First-principles data

ferroelectric orthorhombic hafnium(IV) oxide, Mg replacing Hf neighboring Ti replacing Hf, charge -1, spin 1/2, about C1 symmetry, nucleus: Mg with 7 O at 2.08 to 2.46 Å, part of the defect, 2.08 Å from the atom with the most spin by DD-PBE0 on HSE06 geometries (remark: this charge is never the stable one; the electron may be partly the host's own; the isotropic part lacks core polarization) -> ²⁵Mg Fermi contact term a_iso 2.88 MHz, anisotropic ²⁵Mg hyperfine coupling constant b (A∥ = a + 2b) -0.25 MHz
MgO (magnesium monoxide), Ga replacing Mg neighboring a H interstitial defect, charge +1, spin 1/2, about C4v symmetry, nucleus: Mg with 6 O at 2.04 to 2.20 Å and 1 H at 2.28 Å, 2.28 Å from the atom with the most spin, mean of 4 alike by PBEsol on HSE06 geometries (remark: this charge is never the stable one; the isotropic part lacks core polarization) -> ²⁵Mg Fermi contact term a_iso 0.13 MHz, anisotropic ²⁵Mg hyperfine coupling constant b (A∥ = a + 2b) -0.14 MHz
sapphire (aluminum(III) oxide), Ge replacing Al neighboring Mg replacing Al, charge +1, spin 1/2, about C1 symmetry, nucleus: Mg with 6 O at 1.93 to 2.11 Å, part of the defect, 2.01 Å from the atom with the most spin by DFT-HSE06 (remark: HSE06, which gave the structure, may spread the hole too far; the isotropic part lacks core polarization) -> ²⁵Mg Fermi contact term a_iso 2.02 MHz, anisotropic ²⁵Mg hyperfine coupling constant b (A∥ = a + 2b) -0.51 MHz
quartz (silicon(IV) oxide) (P3₂21, No. 154), Mg replacing Si neighboring a Cu interstitial defect, charge +2, spin 3/2, about C1 symmetry, nucleus: Mg with 4 O at 1.91 to 1.95 Å, part of the defect, 1.95 Å from the atom with the most spin by r2SCAN on HSE06 geometries (remark: the isotropic part lacks core polarization) -> ²⁵Mg Fermi contact term a_iso 2.76 MHz, anisotropic ²⁵Mg hyperfine coupling constant b (A∥ = a + 2b) 0.05 MHz
AlN (aluminium nitride), Mg replacing Al neighboring Zn replacing Al, charge +1, spin 3/2, about C1 symmetry, nucleus: Mg with 4 N at 1.98 to 2.25 Å, part of the defect, 2.25 Å from the atom with the most spin by DFT-HSE06 (remark: the ground state is unsure; the isotropic part lacks core polarization) -> ²⁵Mg Fermi contact term a_iso 4.53 MHz, anisotropic ²⁵Mg hyperfine coupling constant b (A∥ = a + 2b) -0.58 MHz
4H-SiC (P63mc), Al on Si's site next to Mg on Si's site, 4H polytype, charge 0, spin 3/2, on the hexagonal site of Si and the quasi-cubic site of Si, about Cs symmetry, nucleus: Mg with 4 C at 2.10 to 2.13 Å, part of the defect, 2.1 Å from the atom with the most spin by DD-PBE0 on HSE06 geometries (remark: the isotropic part lacks core polarization) -> ²⁵Mg Fermi contact term a_iso 7.40 MHz, anisotropic ²⁵Mg hyperfine coupling constant b (A∥ = a + 2b) -0.38 MHz
BN (F-43m), Mg on B's site, charge +1, spin 1, about C3v symmetry, nucleus: Mg with 4 N at 1.82 to 1.85 Å, part of the defect, 1.85 Å from the atom with the most spin by r2SCAN on HSE06 geometries (remark: probably depends on the cell's size; the isotropic part lacks core polarization) -> ²⁵Mg Fermi contact term a_iso 4.96 MHz, anisotropic ²⁵Mg hyperfine coupling constant b (A∥ = a + 2b) 1.17 MHz
ordered Hf₀.₅Zr₀.₅O₂ (Pc, No. 7), Mg replacing Hf neighboring an O vacancy, polar orthorhombic phase, Hf and Zr in alternate (001) planes, charge +1, spin 1/2, on the O site with 2 Hf and 1 Zr at a mean 2.11 Å, about C1 symmetry, nucleus: Mg with 6 O at 2.06 to 2.31 Å, part of the defect, 2.21 Å from the atom with the most spin by DFT-HSE06 (remark: this charge is never the stable one; the isotropic part lacks core polarization) -> ²⁵Mg Fermi contact term a_iso 1.71 MHz, anisotropic ²⁵Mg hyperfine coupling constant b (A∥ = a + 2b) -0.28 MHz
beta-trisilicon tetranitride, Mg replacing Si neighboring P replacing Si, charge +1, spin 1, about C1 symmetry, nucleus: Mg with 4 N at 1.91 to 1.98 Å, part of the defect, 1.98 Å from the atom with the most spin by DD-PBE0 on HSE06 geometries (remark: the isotropic part lacks core polarization) -> ²⁵Mg Fermi contact term a_iso 3.26 MHz, anisotropic ²⁵Mg hyperfine coupling constant b (A∥ = a + 2b) 0.11 MHz
bixbyite In2O3 (Ia-3), Mg on In's site next to Ti on In's site, charge +1, spin 1/2, on the In site with 6 O at a mean 2.18 Å and the In site with 6 O at a mean 2.19 Å, about C1 symmetry, nucleus: Mg with 6 O at 2.07 to 2.48 Å, part of the defect, 2.48 Å from the atom with the most spin by DFT-HSE06 (remark: a lower, rearranged state exists; the isotropic part lacks core polarization) -> ²⁵Mg Fermi contact term a_iso 0.58 MHz, anisotropic ²⁵Mg hyperfine coupling constant b (A∥ = a + 2b) -0.16 MHz
C (Fd-3m), Mg on C's site next to S on C's site, charge +1, spin 1/2, about C3v symmetry, nucleus: Mg with 9 C at 1.82 to 2.24 Å and 1 S at 2.16 Å, part of the defect, 1.82 Å from the atom with the most spin by DFT-HSE06 (remark: the isotropic part lacks core polarization) -> ²⁵Mg Fermi contact term a_iso -77.4 MHz, anisotropic ²⁵Mg hyperfine coupling constant b (A∥ = a + 2b) -0.20 MHz
rutile TiO2 (P42/mnm), Mg on Ti's site next to a vacancy of O, charge -1, spin 1/2, about C1 symmetry, nucleus: Mg with 5 O at 1.95 to 2.04 Å, part of the defect, 3.38 Å from the atom with the most spin by DFT-HSE06 (remark: the isotropic part lacks core polarization) -> ²⁵Mg Fermi contact term a_iso -0.03 MHz, anisotropic ²⁵Mg hyperfine coupling constant b (A∥ = a + 2b) -0.10 MHz